GaN, antisite N on the Ga sublattice, charge -1, spin 1/2, about Cs symmetry, nucleus: Ga with 4 N at 1.93 to 2.14 Å, 3.08 Å from the atom with the most spin, mean of 2 alike; HSE06 (remark: the isotropic part lacks core polarization); isotropic hyperfine parameter a(⁶⁹Ga) 13.0 MHz; axial hyperfine coupling constant b of ⁶⁹Ga (with A∥ = a + 2b) 1.58 MHz